{"formula": "Au2Ca5Sb", "sg": "I4/mcm", "xc": "r²SCAN+rVV10", "bulk modulus [GPa]": 41}
{"formula": "Re8CrCe8Ca7H48", "sg": "F-43m", "xc": "HSE", "calculated band gap [eV]": 1.0}
{"formula": "ZnRh23Nb8", "sg": "P4/mmm", "xc": "r²SCAN", "volume [Å³ per atom]": 14}
{"formula": "ZnCa7Sr24O32", "sg": "R3m", "xc": "PBE0", "volume [Å³ per atom]": 16}
{"formula": "Co20Mn3B6", "sg": "Fm-3m", "xc": "r²SCAN", "surface energy of the lowest termination of the easiest face [J/m²]": 2.30}
{"formula": "iron vanadate-IV", "xc": "r²SCAN+U", "magnetic moment [μB per atom]": 0.0}
{"formula": "Ni6HfSi4 (10-17)", "sg": "R-3m", "xc": "r²SCAN", "surface energy [J/m²]": 1.9}
{"formula": "Pb27Ti2MoO33", "sg": "P1", "xc": "r²SCAN+rVV10", "remark": "the magnetic order is undecided", "largest atomic moment [μB]": 0.39, "magnetisation [T]": 0.01, "size of the spin polarisation at Fermi level [%]": 12, "lead of parallel spins over the best other order [meV per magnetic atom]": -1}
{"formula": "Lu16Bi15IrO48", "sg": "R3", "xc": "r²SCAN", "bulk modulus [GPa]": 97}
{"formula": "TaRuP", "sg": "Pnma", "xc": "r²SCAN", "shear modulus [GPa]": 127, "Young's modulus [GPa]": 332}
{"formula": "Hf4AlN3", "sg": "P63/mmc", "xc": "GGA-PBEsol", "magnetic moment [μB per atom]": 0.0}
{"formula": "WMgCaSrO6 (011)", "sg": "Pc", "xc": "r²SCAN", "surface energy [J/m²]": 1.4}
{"formula": "RhBaAs2 (010)", "sg": "Cmcm", "xc": "r²SCAN+rVV10", "work function [eV]": 4.3}
{"formula": "stannite-type ZnCu2SiTe4", "xc": "r²SCAN+rVV10", "remark": "no self-trapped carrier was found", "hole self-trapping energy [eV]": 0.00}
{"formula": "GeMoO4", "sg": "C2/m", "xc": "r²SCAN+U", "volume [Å³ per atom]": 10}
{"formula": "Ga2SiTe", "sg": "I-42d", "xc": "HSE", "volume [Å³ per atom]": 26}